Computed values

Task: estimate the GFN1-xTB (tight binding) result for ordered Al0.7In0.1Ga0.2P (Pm).
Answer: alloy formation enthalpy from the R3m parent compounds In4GaP5 and Al4GaP5 -62.46 meV per atom